Simulation summary

Task: estimate the r2SCAN + spin-orbit coupling + Boltzmann transport with a constant mean free path result for orthorhombic Nb₄V₂Si₅ (space group Ibam, #72) (at the r2SCAN equilibrium geometry, lattice constants ordered c < a < b) (remark: not checked against measurements).
Answer: transverse orbital magnetoresistance Δρ/ρ (averaged over three axes, with field times mean free path at 100 T nm) 4.8 %, transverse orbital magnetoresistance Δρ/ρ (averaged over three axes, with field times mean free path at 1000 T nm) 98 %, longitudinal orbital magnetoresistance Δρ/ρ (averaged over three axes, with field times mean free path at 100 T nm) 2.2 % and longitudinal orbital magnetoresistance Δρ/ρ (averaged over three axes, with field times mean free path at 1000 T nm) 27 %

Task: estimate the r2SCAN + spin-orbit coupling + Boltzmann transport with a constant mean free path result for orthorhombic Mg₂Ru₅B₄ (space group Pbam, #55) (at the r2SCAN equilibrium geometry, lattice constants ordered c < a < b) (remark: not checked against measurements).
Answer: transverse orbital magnetoresistance Δρ/ρ (averaged over three axes, with field times mean free path at 100 T nm) 3.0 %, transverse orbital magnetoresistance Δρ/ρ (averaged over three axes, with field times mean free path at 1000 T nm) 61 %, longitudinal orbital magnetoresistance Δρ/ρ (averaged over three axes, with field times mean free path at 100 T nm) 0.82 % and longitudinal orbital magnetoresistance Δρ/ρ (averaged over three axes, with field times mean free path at 1000 T nm) 14 %

Q: What does PBEsol + Boltzmann transport with a constant mean free path give for L12 YPt₃ (r2SCAN-optimized geometry) (remark: not checked against measurements)?
A: The transverse orbital magnetoresistance Δρ/ρ (averaged over three axes, with field times mean free path at 100 T nm) is 0.88 %, the transverse orbital magnetoresistance Δρ/ρ (averaged over three axes, with field times mean free path at 1000 T nm) is 26 %, the longitudinal orbital magnetoresistance Δρ/ρ (averaged over three axes, with field times mean free path at 100 T nm) is 0.63 % and the longitudinal orbital magnetoresistance Δρ/ρ (averaged over three axes, with field times mean free path at 1000 T nm) is 27 %.

Q: What does r2SCAN + Boltzmann transport with a constant mean free path give for Heusler LuAu₂In (r2SCAN-optimized geometry) (remark: not checked against measurements)?
A: The transverse orbital magnetoresistance Δρ/ρ (averaged over three axes, with field times mean free path at 100 T nm) is 2.0 %, the transverse orbital magnetoresistance Δρ/ρ (averaged over three axes, with field times mean free path at 1000 T nm) is 47 %, the longitudinal orbital magnetoresistance Δρ/ρ (averaged over three axes, with field times mean free path at 100 T nm) is 1.5 % and the longitudinal orbital magnetoresistance Δρ/ρ (averaged over three axes, with field times mean free path at 1000 T nm) is 20 %.

Task: estimate the r2SCAN + spin-orbit coupling + Boltzmann transport with a constant mean free path result for monoclinic Ca₂Pt₂In (space group C2/c, #15) (crystal structure from r²SCAN, cell edges b, c, a in order of increasing length) (remark: not checked against measurements).
Answer: transverse orbital magnetoresistance Δρ/ρ (averaged over three axes, with field times mean free path at 100 T nm) 2.5 %, transverse orbital magnetoresistance Δρ/ρ (averaged over three axes, with field times mean free path at 1000 T nm) 54 %, longitudinal orbital magnetoresistance Δρ/ρ (averaged over three axes, with field times mean free path at 100 T nm) 1.2 % and longitudinal orbital magnetoresistance Δρ/ρ (averaged over three axes, with field times mean free path at 1000 T nm) 28 %

Q: What does HSE06 + Boltzmann transport with a constant mean free path give for orthorhombic Sc₅Rh₂In₄ (space group Pbam, #55) (at the r2SCAN equilibrium geometry, lattice constants ordered c < a < b) (remark: not checked against measurements)?
A: The transverse orbital magnetoresistance Δρ/ρ (averaged over three axes, with field times mean free path at 100 T nm) is 2.5 %, the transverse orbital magnetoresistance Δρ/ρ (averaged over three axes, with field times mean free path at 1000 T nm) is 48 %, the longitudinal orbital magnetoresistance Δρ/ρ (averaged over three axes, with field times mean free path at 100 T nm) is 1.1 % and the longitudinal orbital magnetoresistance Δρ/ρ (averaged over three axes, with field times mean free path at 1000 T nm) is 17 %.

Q: What does HSE06 + Boltzmann transport with a constant mean free path give for orthorhombic La₂InSi₂ (space group Pbam, #55) (at the r2SCAN equilibrium geometry, lattice constants ordered c < a < b) (remark: not checked against measurements)?
A: The transverse orbital magnetoresistance Δρ/ρ (averaged over three axes, with field times mean free path at 100 T nm) is 2.6 %, the transverse orbital magnetoresistance Δρ/ρ (averaged over three axes, with field times mean free path at 1000 T nm) is 48 %, the longitudinal orbital magnetoresistance Δρ/ρ (averaged over three axes, with field times mean free path at 100 T nm) is 1.2 % and the longitudinal orbital magnetoresistance Δρ/ρ (averaged over three axes, with field times mean free path at 1000 T nm) is 19 %.

Q: What does PBEsol + Boltzmann transport with a constant mean free path give for rhombohedral Ba₂N (space group R3̄m, #166) (r2SCAN-optimized geometry) (remark: not checked against measurements; without dispersion, so weakly bound layers or chains may lie too far apart)?
A: The transverse orbital magnetoresistance Δρ/ρ (averaged over three axes, with field times mean free path at 100 T nm) is 0.56 %, the transverse orbital magnetoresistance Δρ/ρ (averaged over three axes, with field times mean free path at 1000 T nm) is 27 %, the longitudinal orbital magnetoresistance Δρ/ρ (averaged over three axes, with field times mean free path at 100 T nm) is 0.55 % and the longitudinal orbital magnetoresistance Δρ/ρ (averaged over three axes, with field times mean free path at 1000 T nm) is 21 %.

Q: What does r2SCAN + Boltzmann transport with a constant mean free path give for MAX-phase Ti₂AlN (r2SCAN-optimized geometry) (remark: not checked against measurements)?
A: The transverse orbital magnetoresistance Δρ/ρ (averaged over three axes, with field times mean free path at 100 T nm) is 1.0 %, the transverse orbital magnetoresistance Δρ/ρ (averaged over three axes, with field times mean free path at 1000 T nm) is 33 %, the longitudinal orbital magnetoresistance Δρ/ρ (averaged over three axes, with field times mean free path at 100 T nm) is 0.41 % and the longitudinal orbital magnetoresistance Δρ/ρ (averaged over three axes, with field times mean free path at 1000 T nm) is 11 %.

Task: estimate the r2SCAN + Boltzmann transport with a constant mean free path result for orthorhombic V₃GeN (space group Cmcm, #63) (r2SCAN-relaxed structure, a < c < b) (remark: not checked against measurements; a lower, magnetic state may exist).
Answer: transverse orbital magnetoresistance Δρ/ρ (averaged over three axes, with field times mean free path at 100 T nm) 1.9 %, transverse orbital magnetoresistance Δρ/ρ (averaged over three axes, with field times mean free path at 1000 T nm) 38 %, longitudinal orbital magnetoresistance Δρ/ρ (averaged over three axes, with field times mean free path at 100 T nm) 0.82 % and longitudinal orbital magnetoresistance Δρ/ρ (averaged over three axes, with field times mean free path at 1000 T nm) 16 %

Task: estimate the PBEsol + Boltzmann transport with a constant mean free path result for tetragonal YCu₂Sn₂ (space group P4/nmm, #129) (r2SCAN-optimized geometry) (remark: not checked against measurements).
Answer: transverse orbital magnetoresistance Δρ/ρ (averaged over three axes, with field times mean free path at 100 T nm) 4.6 %, transverse orbital magnetoresistance Δρ/ρ (averaged over three axes, with field times mean free path at 1000 T nm) 75 %, longitudinal orbital magnetoresistance Δρ/ρ (averaged over three axes, with field times mean free path at 100 T nm) 2.9 % and longitudinal orbital magnetoresistance Δρ/ρ (averaged over three axes, with field times mean free path at 1000 T nm) 33 %

Task: estimate the HSE06 + Boltzmann transport with a constant mean free path result for Ti₃SiC₂ MAX phase (r2SCAN-optimized geometry) (remark: not checked against measurements).
Answer: transverse orbital magnetoresistance Δρ/ρ (averaged over three axes, with field times mean free path at 100 T nm) 0.94 %, transverse orbital magnetoresistance Δρ/ρ (averaged over three axes, with field times mean free path at 1000 T nm) 19 %, longitudinal orbital magnetoresistance Δρ/ρ (averaged over three axes, with field times mean free path at 100 T nm) 0.30 % and longitudinal orbital magnetoresistance Δρ/ρ (averaged over three axes, with field times mean free path at 1000 T nm) 4.7 %

Q: What does r2SCAN + spin-orbit coupling + Boltzmann transport with a constant mean free path give for hexagonal Lu₅Pt₃ (space group P6₃/mcm, #193) (r2SCAN-optimized geometry) (remark: not checked against measurements)?
A: The transverse orbital magnetoresistance Δρ/ρ (averaged over three axes, with field times mean free path at 100 T nm) is 2.2 %, the transverse orbital magnetoresistance Δρ/ρ (averaged over three axes, with field times mean free path at 1000 T nm) is 57 %, the longitudinal orbital magnetoresistance Δρ/ρ (averaged over three axes, with field times mean free path at 100 T nm) is 0.96 % and the longitudinal orbital magnetoresistance Δρ/ρ (averaged over three axes, with field times mean free path at 1000 T nm) is 22 %.

Q: What does LAK + Boltzmann transport with a constant mean free path give for hexagonal In₂Bi (space group P6₃/mmc, #194) (r2SCAN-optimized geometry) (remark: not checked against measurements; without dispersion, so weakly bound layers or chains may lie too far apart)?
A: The transverse orbital magnetoresistance Δρ/ρ (averaged over three axes, with field times mean free path at 100 T nm) is 4.0 %, the transverse orbital magnetoresistance Δρ/ρ (averaged over three axes, with field times mean free path at 1000 T nm) is 71 %, the longitudinal orbital magnetoresistance Δρ/ρ (averaged over three axes, with field times mean free path at 100 T nm) is 1.4 % and the longitudinal orbital magnetoresistance Δρ/ρ (averaged over three axes, with field times mean free path at 1000 T nm) is 22 %.

Q: What does r2SCAN + spin-orbit coupling + Boltzmann transport with a constant mean free path give for tetragonal LuB₄ (space group P4/mbm, #127) (r2SCAN-optimized geometry) (remark: not checked against measurements)?
A: The transverse orbital magnetoresistance Δρ/ρ (averaged over three axes, with field times mean free path at 100 T nm) is 3.9 %, the transverse orbital magnetoresistance Δρ/ρ (averaged over three axes, with field times mean free path at 1000 T nm) is 100 %, the longitudinal orbital magnetoresistance Δρ/ρ (averaged over three axes, with field times mean free path at 100 T nm) is 1.5 % and the longitudinal orbital magnetoresistance Δρ/ρ (averaged over three axes, with field times mean free path at 1000 T nm) is 24 %.

Task: estimate the PBEsol + Boltzmann transport with a constant mean free path result for tetragonal Hf₃Sb (space group I4̄, #82) (r2SCAN-optimized geometry) (remark: not checked against measurements).
Answer: transverse orbital magnetoresistance Δρ/ρ (averaged over three axes, with field times mean free path at 100 T nm) 2.7 %, transverse orbital magnetoresistance Δρ/ρ (averaged over three axes, with field times mean free path at 1000 T nm) 76 %, longitudinal orbital magnetoresistance Δρ/ρ (averaged over three axes, with field times mean free path at 100 T nm) 1.2 % and longitudinal orbital magnetoresistance Δρ/ρ (averaged over three axes, with field times mean free path at 1000 T nm) 23 %